Calculated properties

SrIr2Sn2 (P4/nmm); DFT (LDA); bulk modulus 126 GPa
tetragonal W8Ti (#139); DFT-r2SCAN; shear modulus 145 GPa; Young's modulus 373 GPa
Sc3Bi2Se (Immm); DFT-r2SCAN; bulk modulus 69 GPa
tetragonal VMg14CaO16 (#123); Boltzmann equation in r2SCAN+U (remark: without scattering by spins); ratio of the best direction's lattice thermal conductivity to the worst's at 300 K by the Boltzmann equation in r2SCAN+U 1.02; lattice thermal conductivity in its worst direction at 300 K by the Boltzmann equation in r2SCAN+U 24.12 W/(m K); mean lattice thermal conductivity in r2SCAN+U at 300 K 24.4 W/(m K)
monoclinic RuMn2Ba3O9 (#8); r2SCAN+U; density 6.24 g/cm³
cubic AuCa3N (#221); DFT-r2SCAN; depth of absorption at 30.4 nm by TDDFT 16.2 nm; depth of absorption at 58.4 nm by TDDFT 29.6 nm; reflectance at 30.4 nm by TDDFT 2.08 %; reflectance at 58.4 nm by TDDFT 0.60 %
Ti2NbSb (P4/mmm); DFT-PBEsol; bulk modulus 141 GPa
orthorhombic Zr2HfN4 (#62); DFT-r2SCAN; shear modulus 108 GPa; Young's modulus 272 GPa
triclinic Ti5Pb5O14 (#1); r2SCAN+U; formation energy -2.4 eV/atom
orthorhombic MoLi5Br8 (#65); r2SCAN+U; density 3.85 g/cm³; energy above competing phases 0 meV/atom
hexagonal ZnNiDy (#189); DFT-r2SCAN; volume 17 Å³/atom
Mg3TeSe2 (Cc); r2SCAN+rVV10; shear modulus 16 GPa; Young's modulus 42 GPa